GFN1-xTB (tight binding) gives RuRh₈ intermetallic [I4/mmm] ((001) biaxial strain, ε = +2%) a strain energy E_s of 10.93 meV atom⁻¹ and an average of the two in-plane principal stresses (tension taken as positive) of 5.438 GPa.